Simulation summary

CsCl-type ZnHo was studied in r²SCAN, where its reflectivity at 450 nm equals 49 %, its reflectivity at 550 nm equals 51 %, its reflectivity at 633 nm equals 50 % and its reflectivity at 650 nm equals 50 %.
Within r²SCAN, YScGa6 (space group P-6m2) is found to have a reflectivity at 450 nm of 65 %, a reflectivity at 550 nm of 67 %, a reflectivity at 633 nm of 65 % and a reflectivity at 650 nm of 64 %.
SnPd$_5$Y$_6$ (space group Cmmm) was studied in r²SCAN, where its reflectivity at 450 nm equals 30 %, its reflectivity at 550 nm equals 42 %, its reflectivity at 633 nm equals 48 % and its reflectivity at 650 nm equals 50 %.
Within r²SCAN, Zr3TaC4 (space group Pm-3m) is found to have a reflectivity at 450 nm of 40 %, a reflectivity at 550 nm of 39 %, a reflectivity at 633 nm of 36 % and a reflectivity at 650 nm of 35 %.
InAu$_2$Ag$_3$ (space group C2/c) was studied in r²SCAN, where its reflectivity at 450 nm equals 61 %, its reflectivity at 550 nm equals 66 %, its reflectivity at 633 nm equals 73 % and its reflectivity at 650 nm equals 75 %.
Within r²SCAN+rVV10, Pt3GaO8 (space group R-3m) is found to have a reflectivity at 450 nm of 24 %, a reflectivity at 550 nm of 20 %, a reflectivity at 633 nm of 18 % and a reflectivity at 650 nm of 17 %.
Within r²SCAN, AuPt$_8$Sr$_3$ (space group R3m) is found to have a reflectivity at 450 nm of 52 %, a reflectivity at 550 nm of 57 %, a reflectivity at 633 nm of 59 % and a reflectivity at 650 nm of 60 %.
PtCoTe$_4$ (space group P2/m) was studied in r²SCAN+rVV10, where its reflectivity at 450 nm equals 54 %, its reflectivity at 550 nm equals 58 %, its reflectivity at 633 nm equals 55 % and its reflectivity at 650 nm equals 55 %.
Within r²SCAN, Rh$_3$RuSc$_4$ (space group Pmmm) is found to have a reflectivity at 450 nm of 34 %, a reflectivity at 550 nm of 41 %, a reflectivity at 633 nm of 57 % and a reflectivity at 650 nm of 59 %.
Within r²SCAN, HfTa4Mo5 (space group P4/mmm) is found to have a reflectivity at 450 nm of 47 %, a reflectivity at 550 nm of 50 %, a reflectivity at 633 nm of 53 % and a reflectivity at 650 nm of 55 %.
In$_3$Zn$_2$La$_3$ (space group Immm) was studied in r²SCAN, where its reflectivity at 450 nm equals 57 %, its reflectivity at 550 nm equals 62 %, its reflectivity at 633 nm equals 63 % and its reflectivity at 650 nm equals 62 %.
Within r²SCAN, Ir$_6$CaGe$_3$Si (space group P-6m2) is found to have a reflectivity at 450 nm of 45 %, a reflectivity at 550 nm of 50 %, a reflectivity at 633 nm of 53 % and a reflectivity at 650 nm of 54 %.
Cu$_2$Sr (space group I4$_1$/amd) was studied in r²SCAN, where its reflectivity at 450 nm equals 53 %, its reflectivity at 550 nm equals 58 %, its reflectivity at 633 nm equals 56 % and its reflectivity at 650 nm equals 55 %.
Within r²SCAN, Y4RhPd2 (space group R-3m) is found to have a reflectivity at 450 nm of 39 %, a reflectivity at 550 nm of 45 %, a reflectivity at 633 nm of 53 % and a reflectivity at 650 nm of 54 %.
Within r²SCAN+rVV10, Zr$_3$Te$_2$S$_4$ (space group P3m1) is found to have a reflectivity at 450 nm of 30 %, a reflectivity at 550 nm of 28 %, a reflectivity at 633 nm of 33 % and a reflectivity at 650 nm of 36 %.
MgY$_2$La$_3$ (space group P4/mmm) was studied in r²SCAN, where its reflectivity at 450 nm equals 59 %, its reflectivity at 550 nm equals 58 %, its reflectivity at 633 nm equals 60 % and its reflectivity at 650 nm equals 60 %.
Within r²SCAN, Al$_5$PtY (space group P4/mmm) is found to have a reflectivity at 450 nm of 51 %, a reflectivity at 550 nm of 55 %, a reflectivity at 633 nm of 51 % and a reflectivity at 650 nm of 51 %.
Within r²SCAN, Pt4GaGe (space group P4/mmm) is found to have a reflectivity at 450 nm of 47 %, a reflectivity at 550 nm of 64 %, a reflectivity at 633 nm of 62 % and a reflectivity at 650 nm of 62 %.
GaTh4Se3 (space group Pm-3m) was studied in r²SCAN+rVV10, where its reflectivity at 450 nm equals 38 %, its reflectivity at 550 nm equals 44 %, its reflectivity at 633 nm equals 50 % and its reflectivity at 650 nm equals 51 %.
Within r²SCAN, Ga$_3$Ru$_2$Co (space group P4/mmm) is found to have a reflectivity at 450 nm of 42 %, a reflectivity at 550 nm of 41 %, a reflectivity at 633 nm of 46 % and a reflectivity at 650 nm of 47 %.
Within r²SCAN+rVV10, La$_6$CaTe$_8$ (space group Fm-3m) is found to have a reflectivity at 450 nm of 26 %, a reflectivity at 550 nm of 15 %, a reflectivity at 633 nm of 15 % and a reflectivity at 650 nm of 16 %.
Cd$_2$Sr (space group Imma) was studied in r²SCAN, where its reflectivity at 450 nm equals 61 %, its reflectivity at 550 nm equals 66 %, its reflectivity at 633 nm equals 68 % and its reflectivity at 650 nm equals 69 %.
Within r²SCAN+U, Fe$_2$YSr$_3$O$_9$ (space group P-3m1) is found to have a reflectivity at 450 nm of 22 %, a reflectivity at 550 nm of 15 %, a reflectivity at 633 nm of 16 % and a reflectivity at 650 nm of 17 %.
InMg$_2$Y$_2$ (space group R-3m) was studied in r²SCAN, where its reflectivity at 450 nm equals 43 %, its reflectivity at 550 nm equals 49 %, its reflectivity at 633 nm equals 57 % and its reflectivity at 650 nm equals 57 %.